DFT results

formula, symmetry, case, method, remark, result, experiment
Sb2STe2, R3m, -, PBE+D3(BJ), -, shear modulus (Hill average) 25.28 GPa; Young's modulus (Hill average) 63.04 GPa; elastic constant C11 85.47 GPa; elastic constant C12 26.43 GPa, -
SnSi3C4, P-43m, -, LDA, -, electron effective mass 0.58 electron masses, -
Ga3Sc2AlPN5, P3, -, r2SCAN+rVV10, doubtful: it includes the strain energy of another functional's geometry, energy of mixing from Ga3Sc2AlN6 and Ga3Sc2AlP6 in the P31m structure -31.49 meV/atom, -
Re3MoO12, Im-3m, "neutral O vacancy (next to 1 Mo and 1 Re), 32-atom cell, from the pure elements", PBEsol, doubtful: it includes the strain energy of another functional's geometry, formation energy 4.00 eV, -
zinc-blende indium(III) antimonide(110) slab, F-43m, 4.6-Å-thick slab, WC, -, calculated smallest direct gap 1.414 eV, "bulk InSb (zincblende, F-43m): band gap = 0.18 eV (298 K)"
rock-salt SrO, Fm-3m, "(001) surface, 10.4 Å film", SevenNet-0 (machine-learned potential), -, surface energy 0.45 J/m², -
In3SbBi2, P3m1, -, revPBE, -, elastic constant C33 56.83 GPa; elastic constant C44 13.47 GPa, -
Co2Cu2In3Al3, Pm, -, PBE, -, formation energy -0.15 eV per atom, -
rutile vanadium(IV) oxide(100) slab, P42/mnm, 9.1-Å-thick slab, PBE, -, density of states within about 0.2 eV of the Fermi level 0.401 states/eV per atom; spin polarisation near the Fermi level 99.64 %; largest spin moment on one atom 1.361 μB, -
4H-Ag, P63/mmc, "(0001) surface, 4.7 Å film", WC, "doubtful: the k-mesh, or the interpolation on it, may be too coarse", density of states within about 0.2 eV of the Fermi level 0.302 states/eV per atom, -
Ti2CN, R-3m, "neutral nitrogen-on-carbon antisite defect (N_C), 28-atom supercell, referenced to the pure elements", LDA, doubtful: it includes the strain energy of another functional's geometry, formation energy -2.58 eV, -
cubic germanium monotelluride(100) slab, -, 6.0-Å-thick slab, PBEsol, -, electron affinity 3.45 eV, "GeTe (R3m): electron affinity = 4.2 eV (2e+20 carriers per cm³, from Al-Al2O3-GeTe junction, tunnelling)"
MnO, R-3m, "neutral O vacancy, 28-atom cell", PBE, -, largest spin moment on one atom 4.328 μB, -
Mg2PCl, R3m, "tellurium substituting for chlorine (Te_Cl), (0001) biaxial strain ε_∥ = +1.2% (ordered-cell indexing), 1 of 7 sublattice sites", PBE, "doubtful: the moment doesn't fit the electron count, so bands are partly filled on this k-mesh", net spin moment of the cell 0.556 μB; largest spin moment on one atom 0.038 μB, -
Zr2O2STe, P21, -, MACE-MPA-0 (machine-learned potential), -, lowest optical phonon at the zone centre (negative if imaginary) 101.7 cm⁻¹, -
Sc3InN4(010) slab, C2/m, 6.4-Å-thick slab, PBE, -, ionization energy 4.17 eV, -
MgLa2Ni2, P4/mbm, -, PBEsol, -, lattice constant a 7.489 Å; lattice constant c 3.862 Å, a = 7.645 Å (Mo2FeB2 type)
MgAlInTiN4, P3m1, -, PBEsol, -, density 4.666 g/cm³; mean distance to the nearest neighbour 2.001 Å; lattice constant a 3.412 Å; lattice constant c 9.532 Å; mean distance from In to its 4 nearest neighbours 2.127 Å; mean distance from Al to its 4 nearest neighbours 1.991 Å, -
YSc2InN4(100) slab, I-4m2, 11.6-Å-thick slab, RPBE, -, calculated smallest direct gap 1.070 eV, -
defect chalcopyrite zinc gallium telluride, -, "silicon substituting for gallium (Si_Ga) (site 1 of 2), 1 in every 10 substituted", LDA, doubtful: it includes the strain energy of another functional's geometry, substitution energy 1.59 eV, -
HfZrCN, P3m1, "(11-20) surface, 4.8 Å film", PBEsol, -, density of states within about 0.2 eV of the Fermi level 0.592 states/eV per atom, -
GeSiO4, Cmmm, -, r2SCAN+D3(BJ)-ATM, -, calculated smallest direct gap 4.128 eV, -
Li2Mg3As2S, P4/mmm, "antimony substituting for arsenic (Sb_As), 1 in every 8 substituted", PBE, -, density of states within about 0.4 eV of the Fermi level 0.168 states/eV per atom, -
NbTiO4(100) slab, I-4m2, 5.9-Å-thick slab, PBE, -, mean distance to the nearest neighbour 1.910 Å; distance between the film's outermost nuclei 4.835 Å; shortest distance between two atoms 1.809 Å, -